DFT results

MACE-MPA-0 (machine-learned potential) predicts that Mo3WN4 (P-6m2, hexagonal) has a Hill-averaged shear modulus G_H of 210.5 GPa, a Hill Young's modulus E_H of 542.7 GPa, a stiffness matrix element C11 of 693.8 GPa, a stiffness matrix element C12 of 308.3 GPa, a stiffness matrix element C13 of 249.2 GPa and a stiffness matrix element C33 of 870.8 GPa.